Y2ScGaN4 (R-3m) was studied in PBE, where its hole effective mass m_h* harmonically averaged over directions equals 0.573 m0. SrMoSe4 (No. 88) was studied in PBE, where its hole effective mass m_h* harmonically averaged over directions equals 1.065 m0. rock-salt KH (same cell size and shape as RbH) was studied in PBEsol (remark: doubtful), where its hole effective mass m_h* harmonically averaged over directions equals 1.347 m0. Within PBE, ordered Ga0.25Al0.75Sb (No. 156) is found to have a hole effective mass m_h* harmonically averaged over directions of 0.117 m0. BeZnSeTe (No. 156) was studied in PBEsol, where its hole effective mass m_h* harmonically averaged over directions equals 0.322 m0, its Hill-averaged shear modulus G_H equals 33.83 GPa, its VRH Young's modulus equals 86.13 GPa, its elastic stiffness constant C11 equals 110.8 GPa and its elastic stiffness constant C12 equals 42.13 GPa. Within GLLB-SC, B4 ZnO is found to have a hole effective mass m_h* harmonically averaged over directions of 0.597 m0. Experiment gives ZnO (P63mc) a hole mass of 0.59 m_e (overall value). rock-salt SrSe (Fm-3m) was studied in LDA, where its hole effective mass m_h* harmonically averaged over directions equals 0.383 m0. Within LDA, YSc2InN4 (No. 65) is found to have a hole effective mass m_h* harmonically averaged over directions of 0.413 m0. Within r2SCAN, rock-salt CaTe is found to have a hole effective mass m_h* harmonically averaged over directions of 0.355 m0. cubic BaSnO3 (Pm-3m) (at 5 GPa) was studied in r2SCAN+D3(BJ) (remark: doubtful), where its hole effective mass m_h* harmonically averaged over directions equals 1.001 m0. rhombohedral KNbO3 (pressurized to 2 GPa) was studied in r2SCAN+rVV10 (remark: doubtful), where its hole effective mass m_h* harmonically averaged over directions equals 1.464 m0. Within PBEsol, K4BrF3 (No. 221) is found to have a hole effective mass m_h* harmonically averaged over directions of 1.774 m0, a Hill-averaged shear modulus G_H of 12.77 GPa, a VRH Young's modulus of 32.33 GPa, a highest Γ-point phonon frequency of the simulation cell of 258.3 1/cm, a Poisson's ratio (Voigt–Reuss–Hill average) of 0.266 and a polycrystalline longitudinal sound velocity of 4.013 km/s.